First-principles data

* monoclinic HfO2 (P21/c), interstitial W, charge -1, spin 1/2, about C1 symmetry, nucleus: O with 3 Hf at 2.13 to 2.21 Å and 1 W at 2.14 Å, 2.14 Å from the atom with the most spin: DD-PBE0 on HSE06 geometries ¹⁷O isotropic hyperfine coupling constant 0.03 MHz, ¹⁷O axial hyperfine parameter b with A∥ = a + 2b -3.84 MHz, local spin population from Voronoi analysis 0.033 electrons
* α-quartz SiO2 (P3221), Ga on Si's site next to interstitial H, charge +1, spin 1/2, about C1 symmetry, nucleus: O with 1 Si at 1.70 Å and 1 Ga at 1.91 Å, with the most spin: PBEsol on HSE06 geometries (remark: HSE06, which gave the structure, may spread the hole too far) ¹⁷O isotropic hyperfine coupling constant -17.4 MHz, ¹⁷O axial hyperfine parameter b with A∥ = a + 2b -68.0 MHz, ¹⁷O quadrupole coupling constant -5.06 MHz, local spin population from Voronoi analysis 0.460 electrons
* α-alumina, (Hᵢ–Mg_{Al}) defect complex, charge +2, spin 1, about C1 symmetry, nucleus: O with 3 Al at 1.88 to 2.00 Å, 2.72 Å from the atom with the most spin: DD-PBE0 on HSE06 geometries ¹⁷O isotropic hyperfine coupling constant -29.4 MHz, ¹⁷O axial hyperfine parameter b with A∥ = a + 2b -62.9 MHz, ¹⁷O quadrupole coupling constant -13.2 MHz, local spin population from Voronoi analysis 0.813 electrons
* 4H-silicon carbide (P6₃mc), (V_{C}–O_{C}) defect complex, 4H polytype, charge +1, spin 1/2, on the hexagonal site of C and the quasi-cubic site of C, about Cs symmetry, nucleus: O with 3 Si at 1.84 to 1.85 Å, part of the defect, 3.71 Å from the atom with the most spin: r²SCAN on HSE06 geometries (remark: in a test radical the isotropic part was over 25% off the all-electron value) ¹⁷O isotropic hyperfine coupling constant 4.40 MHz, ¹⁷O axial hyperfine parameter b with A∥ = a + 2b 0.32 MHz
* β-Ga2O3 (C2/m), Al on Ga's site next to interstitial O, charge +1, spin 1/2, on the Ga site with 6 O at a mean 2.00 Å, about C1 symmetry, nucleus: O with 1 O at 1.31 Å and 2 Ga at 2.06 Å, part of the defect, 1.31 Å from the atom with the most spin: HSE06 ¹⁷O isotropic hyperfine coupling constant -43.1 MHz, ¹⁷O axial hyperfine parameter b with A∥ = a + 2b -75.6 MHz, ¹⁷O quadrupole coupling constant -13.2 MHz, asymmetry parameter η 0.68, local spin population from Voronoi analysis 0.411 electrons, net s-electron spin within the atom's projector augmented-wave sphere 0.008 electrons
* bixbyite indium oxide, Fᵢ center, charge 0, spin 1/2, about C1 symmetry, nucleus: O with 3 In at 2.11 to 2.27 Å and 1 F at 2.26 Å, with the most spin: PBEsol on HSE06 geometries ¹⁷O isotropic hyperfine coupling constant -28.5 MHz, ¹⁷O axial hyperfine parameter b with A∥ = a + 2b -100 MHz, ¹⁷O quadrupole coupling constant -9.01 MHz, local spin population from Voronoi analysis 0.668 electrons
* sinoite (disilicon dinitride oxide), (V_{O}–B_{Si}) defect complex, charge 0, spin 1/2, about C1 symmetry, nucleus: O with 2 Si at 1.62 Å, 3.71 Å from the atom with the most spin: PBEsol on HSE06 geometries ¹⁷O isotropic hyperfine coupling constant -5.72 MHz, ¹⁷O axial hyperfine parameter b with A∥ = a + 2b -0.43 MHz, ¹⁷O quadrupole coupling constant -5.03 MHz, local spin population from Voronoi analysis 0.004 electrons
* InGaZnO4 (P2/m), Sn on In's site next to Zn on Ga's site, Ga and Zn ordered in rows, charge +1, spin 1/2, on the In site with 6 O at a mean 2.19 Å, about Cs symmetry, nucleus: O with 1 Ga at 1.94 Å and 2 Zn at 2.06 to 2.07 Å, with the most spin: HSE06 ¹⁷O isotropic hyperfine coupling constant -53.4 MHz, ¹⁷O axial hyperfine parameter b with A∥ = a + 2b -121 MHz, ¹⁷O quadrupole coupling constant -12.4 MHz, asymmetry parameter η 0.20, local spin population from Voronoi analysis 0.791 electrons, net s-electron spin within the atom's projector augmented-wave sphere 0.012 electrons
* wurtzite zinc oxide, (V_{Zn}–N_{O}) defect complex, charge -2, spin 1/2, about Cs symmetry, nucleus: O with 3 Zn at 1.88 Å, 3.64 Å from the atom with the most spin: HSE06 ¹⁷O isotropic hyperfine coupling constant -1.24 MHz, ¹⁷O axial hyperfine parameter b with A∥ = a + 2b -0.83 MHz, ¹⁷O quadrupole coupling constant 4.38 MHz, asymmetry parameter η 0.03, local spin population from Voronoi analysis 0.004 electrons, site-projected net spin of p character (PAW sphere) 0.003 electrons
* hafnon (hafnium silicate), P_{Si} center, charge -2, spin 1/2, about C1 symmetry, nucleus: O with 1 Si at 1.66 Å and 2 Hf at 2.06 to 2.30 Å, 2.88 Å from the atom with the most spin: r²SCAN on HSE06 geometries (remark: this charge is never the stable one; in a test radical the isotropic part was over 25% off the all-electron value) ¹⁷O isotropic hyperfine coupling constant -14.6 MHz, ¹⁷O axial hyperfine parameter b with A∥ = a + 2b -1.91 MHz
* rutile tin dioxide (P4₂/mnm), Fe_{Sn} center, charge -1, spin 5/2, about D2h symmetry, nucleus: O with 3 Sn at 2.05 to 2.07 Å, 4.67 Å from the atom with the most spin, mean of 2 alike: DD-PBE0 on HSE06 geometries ¹⁷O isotropic hyperfine coupling constant -1.32 MHz, ¹⁷O axial hyperfine parameter b with A∥ = a + 2b -0.25 MHz, ¹⁷O quadrupole coupling constant 6.47 MHz, local spin population from Voronoi analysis 0.006 electrons
* ordered Hf₀.₅Zr₀.₅O₂ (Pc), Al_{Hf} center, polar orthorhombic phase, Hf and Zr in alternate (001) planes, charge 0, spin 1/2, about C1 symmetry, nucleus: O with 1 Al at 1.97 Å, 1 Hf at 2.04 Å and 1 Zr at 2.17 Å, 2.46 Å from the atom with the most spin: DD-PBE0 on HSE06 geometries (remark: a lower, rearranged state exists) ¹⁷O isotropic hyperfine coupling constant -20.7 MHz, ¹⁷O axial hyperfine parameter b with A∥ = a + 2b -19.8 MHz, ¹⁷O quadrupole coupling constant -1.43 MHz, local spin population from Voronoi analysis 0.117 electrons
* monoclinic ZrO2 (P21/c), Cu on Zr's site, charge +1, spin 1, about C1 symmetry, nucleus: O with 1 Cu at 1.80 Å and 2 Zr at 2.10 to 2.23 Å, 2.6 Å from the atom with the most spin: DD-PBE0 on HSE06 geometries (remark: a lower, rearranged state exists) ¹⁷O isotropic hyperfine coupling constant -2.28 MHz, ¹⁷O axial hyperfine parameter b with A∥ = a + 2b -4.15 MHz, ¹⁷O quadrupole coupling constant -7.88 MHz, local spin population from Voronoi analysis 0.042 electrons
* wurtzite gallium nitride (P6₃mc), Oᵢ center, charge -1, spin 1/2, about Cs symmetry, nucleus: O with 3 Ga at 1.80 to 2.11 Å, part of the defect, 2.1 Å from the atom with the most spin: HSE06 (remark: this charge is never the stable one) ¹⁷O isotropic hyperfine coupling constant -85.1 MHz, ¹⁷O axial hyperfine parameter b with A∥ = a + 2b -45.6 MHz, local spin population from Voronoi analysis 0.268 electrons, net s-electron spin within the atom's projector augmented-wave sphere 0.012 electrons, site-projected net spin of p character (PAW sphere) 0.233 electrons
* anatase (titanium dioxide), Fe_{Ti} center, charge +1, spin 3/2, about D2d symmetry, nucleus: O with 3 Ti at 1.93 to 1.98 Å, 3.87 Å from the atom with the most spin, mean of 8 alike: HSE06 (remark: a lower, rearranged state exists) ¹⁷O isotropic hyperfine coupling constant -0.18 MHz, ¹⁷O axial hyperfine parameter b with A∥ = a + 2b -0.27 MHz, ¹⁷O quadrupole coupling constant -1.27 MHz, asymmetry parameter η 0.56, local spin population from Voronoi analysis 0.002 electrons, site-projected net spin of p character (PAW sphere) 0.002 electrons
* zirconium silicate (ZrSiO₄) (I4₁/amd), V_{O} center, charge -1, spin 1/2, about Cs symmetry, nucleus: O with 1 Si at 1.64 Å and 2 Zr at 2.11 to 2.25 Å, 2.25 Å from the atom with the most spin: PBEsol on HSE06 geometries ¹⁷O isotropic hyperfine coupling constant 1.70 MHz, ¹⁷O axial hyperfine parameter b with A∥ = a + 2b -1.75 MHz, ¹⁷O quadrupole coupling constant -3.02 MHz, local spin population from Voronoi analysis 0.024 electrons